SiO2 on the (001) surface of Si0.5Ge0.5 constrained in plane to the silicon lattice, Si atom (bonded to 3 O at 1.64 Å and 1 Ge at 2.46 Å; 1.4 Å into the amorphous SiO2 from the interface) in a stack
functional: r²SCAN ΔSCF on HSE06 geometries
remark: atoms' shifts narrowly missed their lab check; one small model of the interface; the alloy is an ordered stand-in; the frozen core made Si's shifts 12% too large in test molecules; includes this model's interface dipole
ΔEB(Si 2p) referenced to the average line position inside the Si0.5Ge0.5: 3.13 eV

hydroxylated m-ZrO2(-111) slab carrying 4.5 bridging OH per nm², full inhibitor layer of ethanol (bound by EtOH + OH* → C2H5O* + H2O), 1.33 nm² slab cell, inhibitor loading 4.5 molecules/nm²
functional: r²SCAN+rVV10
remark: this method missed its lab check on layers' densities and losses
average ΔE of reaction per molecule: -0.18 eV
adsorption reaction energy of the weakest-bound molecule in the layer (negative = exothermic): -0.15 eV

gas-phase reaction Al(CH2CHCH2)(C2H5)2 → Al(CH2CHCH2)(C2H5) + C2H5
functional: a collision-limit estimate on r²SCAN-D4//PBE0-D3(BJ) with Lindemann falloff
remark: not checked against measurements
lg(k_upper / s⁻¹) at 300 °C, 100 Pa of N2: -5.2

sapphire (Al2O3), point defect C_Al, charge +2, spin 1/2, about C1 symmetry, nucleus: O with 3 Al at 1.77 to 1.86 Å, 2.73 Å from the atom with the most spin
functional: r²SCAN on HSE06 geometries
remark: in a test radical the isotropic part was over 25% off the all-electron value
¹⁷O isotropic hyperfine coupling constant: -5.27 MHz
anisotropic ¹⁷O hyperfine coupling constant b (A∥ = a + 2b): -5.57 MHz

H_i defect in amorphous In-Ga-Zn oxide, cation ratio In:Ga:Zn = 3:1:1, EF at CBM, ½H2 as reference state, 168-atom structure no. 1
functional: HSE06 (relaxed in HSE06)
remark: a learned potential made the glass; the activation energy is too high, to judge by measurements
E_form,min + E_mig (long-range), charge +1: 0.04 eV

isolated neutral Fe–As diatomic system, lowest state identified, atoms colliding head-on, vs. initial relative kinetic energy
functional: scalar-relativistic r²SCAN
remark: not checked against measurements
r_min(E = 1000 eV): 0.549 angstrom
r_min(E = 3000 eV): 0.3866 angstrom

transition state of the gas-phase ligand exchange Pt(MeCp)(CH3)3 + Al(CH3)2Cl → Pt(MeCp)(CH3)2Cl + Al(CH3)3, step 2 of the 2-step path with 2S+1 = 1
functional: ωB97X-D3(BJ)
magnitude of ν_imag: 87 cm⁻¹
Hirshfeld fragment charge (first reactant): 0.26 e

surface reaction CH2CO_ads → CH2_ads + CO_ads over Ir(211)
functional: optB88-vdW//rev-vdW-DF2
remark: not checked against measurements
ΔEr (each adsorbed species calculated separately): -1.28 eV

monoclinic HfO2 [P21/c, monoclinic], (N_O–H_i) defect complex, oxygen site having 3 hafnium neighbours, mean distance 2.08 Å, excess of spin-up over spin-down worth 1 μB at charge +3 and 0 μB at charge +2, charge +3 relaxed to a metastable form
functional: DD-r²SCAN
remark: it has rearranged away from the named sites; one charge is never the lowest (negative U); the pair isn't bound at some charges; the carrier changes its orbital on the way; the host also self-traps holes; such barriers missed their lab check, and real ones can be far lower
Eb (Marcus), hole capture, q = +2: 0.04 eV

clean (0001) surface of ruthenium, C atom (bonded to H, 2 C and Ru, and to 3 Ru of the surface) of intact adsorbed Ru(EtCp)2, at a coverage of 0.99/nm²
functional: PBEsol ΔSCF on r²SCAN+rVV10 geometries
remark: not checked against measurements; at best metastable, as a reacted form is lower
C 1s binding energy shift relative to C bonded to H, 2 C and Ru in gas-phase Ru(EtCp)2 (1.43, 1.43 and 2.18 Å from its heavy neighbors), with the adsorbate-free surface's work function added: 0.88 eV

CH3C(CH)CH2* → CH3C(CH)CH* + H* on Al/Sc-terminated Al3Sc(111)
functional: optB88-vdW//rev-vdW-DF2
remark: not checked against measurements
ΔEr (each adsorbed species calculated separately): -0.45 eV

perovskite (SrTiO3)_8 containing 1 Ti-site In and 1 O-site F, lowest-energy config. found, stress = 0, SG P1, pseudocubic a ≤ b ≤ c, single domain, 0 K, const. strain
functional: GGA-PBEsol
remark: the same calculation in r2SCAN+rVV10 missed its lab check; the cell is polar, so this may be a frozen ferroelectric's response; omits the quantum motion that keeps real SrTiO3 non-polar
smallest eigenvalue of the static dielectric tensor: 59.9
intermediate principal static dielectric constant: 97.8
highest principal value of the static permittivity tensor: 118

gas-phase oxygen transfer Ru(dmbd)(CO)2 + N2O → RuO(dmbd)(CO)2 + N2, dmbd: 2,3-dimethylbutadiene
functional: r²SCAN-D4//ωB97X-D3(BJ)
remark: the same calculation in ωB97M-V missed its lab check on transition metals' reaction enthalpies
ΔH_rxn at 298 K: -96.3 kJ/mol

(101)-oriented α-cristobalite SiO2 with a single-silanol surface concentration of 4.9 × 10¹⁴ cm⁻², N atom (in C12H31AlN3; bonded to 2 C and Al; accepting an H bond from O) of reacted Al(NEt2)3 (turned into C12H31AlN3 (with H from the slab, on O)), at a coverage of 0.61/nm²
functional: r²SCAN+rVV10
remark: other products may be lower
shortest N–C bond length: 1.47 angstrom
N-C bond length (max): 1.48 angstrom
N-Al bond distance: 1.86 angstrom
r(H···A) as hydrogen-bond acceptor from O–H: 1.61 angstrom
perpendicular height above the outermost heavy atom of the adsorbate-free substrate: 2.0 angstrom

amorphous In-Ga-Zn oxide (In:Ga:Zn = 1:3:2), O atom (bonded to 2 In and 1 Ga; 3.83 Å from the defect) at an O vacancy holding one H (charge +1; as H on metal; the missing O was bonded to 1 In, 1 Ga and 1 Zn; nearest metals Zn at 1.8 Å, In at 2.2 Å, Ga at 2.7 Å, Zn at 3.3 Å and Zn at 3.7 Å)
functional: r²SCAN
remark: such values missed their lab check; a learned potential made the glass
¹⁷O C_Q: 3.83 MHz
asymmetry parameter η of the electric field gradient tensor: 0.46

surface reaction HI_ads → H_ads + I_ads on the Si termination of IrSi(011) (cell parameters b < a < c)
functional: harmonic transition-state theory on rev-vdW-DF2
remark: this method missed its lab check on barriers; the saddle is mainly another motion than the bond's breaking
lg(k_fwd/s⁻¹) at 200 °C: 11.9
lg(k_fwd/s⁻¹) at 300 °C: 12.1
lg(k_fwd/s⁻¹) at 400 °C: 12.2
log10 of the reverse rate coefficient in s⁻¹ per surface site at 300 °C, for unit coverages of the reacting species: 0.9
log10 of the reactive sticking probability at 300 °C: -0.1